Simulation summary

zirconium nitride (Fm-3m, no. 225), under (001)[100] shear, all other stress components relaxed by DFT (r2SCAN) => lowest Christoffel eigenvalue ρv² over all propagation directions at 28% shear strain 21.8 GPa
CCHC* → CHC* + C* on O-precovered Rh(211) (19.7 O/nm²), slab cell with a surface area of 1.07 nm² by rev-vdW-DF2 (remark: not checked against measurements; the surface itself rearranges; the layer rearranges into a higher form than its reference, and a lower one may exist; an adsorbed state may be short-lived; may include a further rebuilding of the surface) => ΔE_rxn (species adsorbed separately) 0.45 eV
a shorted capacitor of polar (Pca21) ZrO2 (001) between Zr(0001) electrodes, 8 cation planes thick, hcp Zr strained to fit the film, abrupt single-domain model, polarization counted from cubic fluorite by r2SCAN+rVV10 (remark: not checked against measurements; the electrode is strained by up to 6.2%; an electrode reconstructed) => internal electric field along the film normal (positive along the polarization) -0.9 MV/cm
amorphous ternary oxide containing indium and gallium in a mole ratio of 2 to 1, O atom (bonded to 2 In and 1 Ga; 3.45 Å from the defect) at interstitial H (charge +1; as a hydroxyl; nearest metals Ga at 2.3 Å, In at 2.4 Å, Ga at 2.6 Å, In at 3.0 Å and In at 3.4 Å) by DFT (r2SCAN) (remark: such values missed their lab check; a learned potential made the glass) => ¹⁷O NMR quadrupolar coupling parameter C_Q 4.80 MHz, asymmetry ηQ of the quadrupole coupling tensor 0.19
O interstitial near the amorphous SiO2/amorphous InGaZnO4 interface, 3.7 Å from interface 1 in a-InGaZnO4, bonded to 1 O for q = +2 and to 2 Ga + 1 In for q = -2, EF at the VBM of a-InGaZnO4, relative to O2 molecules by DFT (r2SCAN) (remark: one site in one model; its depth differs with its charge; not checked against measurements) => defect formation energy E_f for q = -1 2.32 eV
Ti2AlC (P63/mmc, no. 194), Sb dopant on an Al site by DFT (r2SCAN) (remark: not checked against measurements) => heat of solution of antimony (references: bulk Sb and bulk Al) -0.80 eV
Ni2Si (Pnma), Ge migration by the vacancy mechanism, on Ni's site, paired with a vacancy of Ni, axes b < a < c, rich limits set by the pure elements or spontaneous vacancies, ignoring other compounds by PBEsol on r2SCAN geometries (remark: the same calculation in r2SCAN missed its lab check; diffusion in real samples may be far faster) => diffusion activation energy at the equilibrium vacancy concentration under Ni-rich conditions 2.15 eV, diffusion activation energy at the equilibrium vacancy concentration under Si-rich conditions 1.21 eV
InGaZnO4 (amorphous, surface OH: 6.9 nm⁻²), band of the O-H stretch of OH bonded to Ga (one mode per cell) at the reacting site after the step O-MoO2Cl* + H2O → O-MoO2(OH)* + HCl (earlier: MoO2Cl2 binds at O-H and loses Cl as HCl), 1.2 nm² per periodic cell by DFT-PBEsol (remark: not checked against measurements; one small patch, and a learned potential made the glass; the product may have lower forms) => integrated IR absorption intensity per cell, polarised along the surface normal 18 km/mol
silicon carbodiimide nitride (Aea2, no. 41), Ta dopant on a Si site by r2SCAN with HSE06 band edges (remark: spin-orbit coupling matters here, and is left out; less sure for a partly filled d or f shell; the carriers may be the host's own; a charge may not be stable; the host's gap may be too narrow; this method missed its lab check) => transition level ε(−/2−) measured from the VBM 4.70 eV, transition level ε(−/2−) measured down from the CBM 1.08 eV
the reaction Ta(NH3)Cp(CO)2* → TaCp(CO)2* + NH3* on N-terminated ε-TaN(10-11) by r2SCAN+rVV10//rev-vdW-DF2 (remark: the same calculation in rev-vdW-DF2 missed its lab check; a bond is so stretched that an adsorbate may be little more than its pieces; a pose with a barely broken bond is lower; further bonds break past the saddle) => activation barrier relative to the adsorbed reactant 0.57 eV
zinc-blende GaAs (F-43m), Ga on As's site next to Si on As's site, charge 0, spin 1/2, about C1 symmetry, nucleus: Ga with 3 As at 2.42 to 2.49 Å and 1 Ga at 2.50 Å, 2.5 Å from the atom with the most spin by r2SCAN on HSE06 geometries (remark: sensitive to the k-mesh; the isotropic part lacks core polarization; in a test radical the isotropic part was over 25% off the all-electron value) => ⁶⁹Ga isotropic hyperfine coupling 150 MHz, dipolar hyperfine coupling T(⁶⁹Ga) (A∥ = A_iso + 2T) 30.9 MHz
Ru2Al3 (I4/mmm, no. 139), C interstitial defect, most stable position, C coordination: 2 Al + 4 Ru by DFT (r2SCAN) => smallest ħω of the three localized C modes in a rigid host lattice 67 meV, C vibrational energy ħω (middle of three modes, frozen host lattice) 68 meV, energy of the highest of the three local vibrational modes of C in a frozen host lattice 95 meV